First-principles data

Task: estimate the HSE06 result for HfNi2As2 (P-3m1, no. 164) (remark: doubtful: it includes the strain energy of another functional's geometry).
Answer: E_form -0.69 eV/atom

Task: estimate the r2SCAN+D3(BJ) result for Sr2H3Br (P-3m1, no. 164).
Answer: cell volume per atom 17.7 Å³/atom

Task: estimate the PET-OMAD-S (machine-learned potential) result for ordered CaSe0.5Te0.5 (P-6m2, no. 187) (remark: without LO-TO splitting).
Answer: maximum zone-center phonon frequency (no LO-TO splitting) 224 1/cm

Q: What does r2SCAN give for CuNiSrSi (R3m, no. 160)?
A: The near-Fermi-level density of states (DOS, window half-width ≈ 0.2 eV) is 0.424 states/eV per atom, the average v_F is 5.879 10⁵ m/s, the direction-averaged Drude plasma frequency is 5.049 eV, the Drude plasma frequency for light polarized in the basal plane is 6.103 eV, the ⟨ρλ⟩ (orientational average) is 14.11 10⁻¹⁶ Ω m² and the ρλ figure of merit for basal-plane transport is 9.824 10⁻¹⁶ Ω m².

Task: estimate the PBEsol result for ZnIrLaY (F-43m, no. 216).
Answer: Θ_D (elastic) 206.4 K

Task: estimate the MACE-MPA-0 (machine-learned potential) result for Gd3ScS (Pm-3m) (remark: without LO-TO splitting).
Answer: maximum zone-center phonon frequency (no LO-TO splitting) 301 1/cm

Task: estimate the PBEsol result for ordered Mg0.8Zn0.2S0.8Te0.2 (I-4, no. 82).
Answer: calculated minimum vertical band gap 2.612 eV

Task: estimate the HSE06 result for ordered Hf0.5Ti0.5GeC2 (P3m1, no. 156).
Answer: wavenumber of the lowest-lying optical phonon at the Brillouin zone centre (negative if imaginary) 53.56 1/cm

Q: What does r2SCAN give for LuAP (LuAlO3) (P21/m, no. 11) (remark: without LO-TO splitting)?
A: The maximum zone-center phonon frequency (no LO-TO splitting) is 797 1/cm.

Q: What does PBEsol give for V2ZrC2 (R-3m, no. 166)?
A: The E_form is -0.57 eV/atom.

Q: What does r2SCAN+D3(BJ) give for ordered Mg0.5Cd0.25Zn0.25O (I-42m, no. 121) ((001) in-plane biaxial strain of +2.4%, no out-of-plane cell relaxation)?
A: The wavenumber of the lowest-lying optical phonon at the Brillouin zone centre (negative if imaginary) is 127.2 1/cm, the average electronic part of the relative permittivity is 3.732 and the long-wavelength refractive index n_∞ averaged over polarisation directions is 1.932.

Task: estimate the MACE-MPA-0 (machine-learned potential) result for HfZr2C3 (P3m1).
Answer: cell volume per atom 16.2 Å³/atom